{"compound": "V3Mo2Mn", "space_group": "Cmmm", "method": "r2SCAN meta-GGA", "plasma frequency [eV]": 3.97, "rms Fermi velocity [×10⁵ m/s]": 4.10, "resistivity times mean free path [×10⁻¹⁶ Ω m²]": 14.0, "lowest plasma frequency [eV]": 2.87, "highest plasma frequency [eV]": 4.42, "resistivity times mean free path along best axis [×10⁻¹⁶ Ω m²]": 11.4}